Pb4SnTe5 (R-3m) was studied in r2SCAN+rVV10, where its shear modulus G equals 28 GPa and its Young modulus equals 70 GPa. CuMg(SO4)2 (P21/c) was studied in r2SCAN+U, where its shear modulus G equals 44 GPa and its Young modulus equals 109 GPa.